Computed values

crystal  system  functional  remark  shortest bond length O-La [Å]  longest bond length O-La [Å]
bare (0001)-oriented slab of hexagonal La₂O₃  surface O atom (bonded to 4 La; 1.1 Å below the adsorbate-free surface's top heavy atom) beside reacted SiHCl3 (split into Cl2HSi (on La and O) and Cl (on La)), adsorbed at a surface density of 0.83 × 10¹⁴ per cm²  r²SCAN+rVV10  other products may be lower  2.33  2.48